rhombohedral Rb3Ag3MgCl8 in R-3m | r2SCAN+rVV10 | V/N: 27 A^3/atom